First-principles data

two-component LDA run on L12 ScGa3 (space group Pm-3m) finished: positron bulk lifetime τb = 152 ps
two-component LDA run on Cd3Nb (space group #221) finished: positron bulk lifetime τb = 145 ps
two-component LDA run on ZrPSe (space group P4/nmm) finished: positron bulk lifetime τb = 222 ps
two-component LDA run on cubic FeCsO2 finished: positron bulk lifetime τb = 189 ps